Calculated properties

| crystal | symmetry | system | theory | remark | result | experiment |
|---|---|---|---|---|---|---|
| Na6CaBr8 | Fm-3m | - | HSE06 | - | total magnetic moment per atom 0.0 μB per atom | - |
| Sr2ZnWO6 | P21/c | - | HSE06 | - | calculated bandgap energy 4.6 eV | - |
| BaAu2GeSe4 | I222 | - | HSE06 | - | minimum direct CB1–CB2 splitting near the CBM (HSE06, up to 5 eV) 1.47 eV | - |
| Ca2Au6Si3 | P-62m | - | r2SCAN | - | highest Γ-point phonon frequency without LO–TO splitting 339 cm^-1; min. optical phonon freq. 44 cm^-1; vibrational frequency of calcium moving in phase with its own copies 157.6 cm^-1 | - |
| KBO2 | R-3c | - | r2SCAN | - | bulk modulus B 38 GPa | - |
| MgCrSi4O10 | P4/ncc | - | r2SCAN+U | the magnetic order is undecided | total magnetic moment per atom 0.0 μB per atom | - |
| (211)-oriented Ga4Te surface | I4/m | - | r2SCAN+rVV10 | perhaps lowered by a distortion | surface formation energy 0.0 J m-2 | - |
| (100)-oriented PrRhGe3 surface | I4mm | - | r2SCAN | - | surface formation energy 1.0 J m-2 | - |
| MgHfO3 | R3c | - | HSE06 | - | E_f -3.3 eV per atom | - |
| La3AlO6 | Cmc21 | - | r2SCAN | - | lattice thermal conductivity along the a axis at 300 K from the Boltzmann transport equation with r2SCAN 2.84 W/m-K; lattice thermal cond. κ_latt ∥ b (T = 300 K, r2SCAN, Boltzmann eq.) 2.25 W/m-K; κL along c at 300 K (r2SCAN-BTE) 3.81 W/m-K; phonon mean free path at 50% cumulative lattice thermal conductivity at 300 K (BTE, r2SCAN) 33.7 nm; lattice contribution to the thermal conductivity at 300 K (directional average, single isotope per element, r2SCAN + BTE) 2.97 W/m-K; four-phonon scattering rate of heat-carrying phonons normalized to their total rate at 300 K (Boltzmann equation, r2SCAN functional) 8.3 % | - |
| orthorhombic GeSe | - | - | r2SCAN | - | e-ph coupling parameter for 0.05 doped holes per atom using the r²SCAN functional 0.483; ω_log (r2SCAN, 0.05 holes/atom) 9.1 meV; anisotropic Tc at a doping of 0.05 holes per atom (r2SCAN) 1.0 K; r2SCAN Tc for p-type doping of 0.05 holes per atom 0.9 K | - |
| Tm2Fe17C3 | R-3m | - | r2SCAN+DMFT at 600 K with a fixed double counting, paramagnetic, with an assumed rate for phonons | - | ρ(T = 600 K) calculated within DMFT 102 micro-ohm cm; Seebeck coefficient S of the paramagnetic phase at T = 600 K from DMFT -2 μV K⁻¹ | - |
| BaPtBi | P-6m2 | - | r2SCAN+rVV10 | - | calculated bandgap energy 0.0 eV | - |
| Ta13W3 | Amm2 | (011) surface | r2SCAN | - | surface formation energy 2.9 J m-2 | - |
| ScGaN2 | Pmc21 | - | the Wannier-Mott model (on r2SCAN's masses and permittivity) | by the Wannier-Mott model | calculated exciton binding energy included in the optical gap 0.11 eV | - |
| CsAg(NO3)2 | C2/m | - | BSE on r2SCAN | - | X-ray linear dichroism (XLD) at the nitrogen K edge 21.32 Mb; Bethe-Salpeter exciton binding energy Eb of the first N 1s absorption peak 6.1 eV | - |
| CaSc2O4 | Pnma | - | perturbation theory (r2SCAN) | - | AMSET input high-frequency relative permittivity 4.2 | - |
| LiY2Sn6 | Cmmm | - | r2SCAN | - | volumetric mass density 6.64 g/cm3; decomposition energy ΔEd (compound minus competing phases) 43 meV per atom; crystal binding energy relative to isolated atoms 3.72 eV per atom; D(EF) 0.26 per eV per atom | - |
| CrTiTaO6 | P-421m | - | r2SCAN+U | - | E_f -3.0 eV per atom | - |
| CaAs2P | P-1 | temperature: 300 | r2SCAN+rVV10 | - | four-phonon scattering rate of heat-carrying phonons normalized to their total rate at 300 K (Boltzmann equation, r2SCAN functional) 6.4 %; phonon mean free path at 50% cumulative lattice thermal conductivity at 300 K (BTE, r2SCAN) 25.9 nm | - |
| Mn3TeO6 | R-3 | - | r2SCAN | - | volumetric mass density 5.36 g/cm3; decomposition energy ΔEd (compound minus competing phases) 125 meV per atom; crystal binding energy relative to isolated atoms 4.58 eV per atom | density = 5.19 g/cm³ (Mg3TeO6 type, pycnometry) |
| Pb3Bi2Po2S4 | R-3m | - | r2SCAN+rVV10 | - | volumetric mass density 8.18 g/cm3; decomposition energy ΔEd (compound minus competing phases) 2 meV per atom; crystal binding energy relative to isolated atoms 3.36 eV per atom | - |
| MnNiAs | P-62m | - | r2SCAN | - | maximum on-site magnetic moment 3.79 Bohr magnetons; saturation magnetization 0.00 T; magnitude of the spin polarisation P at the Fermi energy 0.00 %; magnetic energy difference ΔE = E_other − EFM (lowest-energy other order) -24 meV per magnetic atom | - |
| PbSe2 | P-3m1 | - | optB86b-vdW | - | atomic volume 26 Å³/atom | - |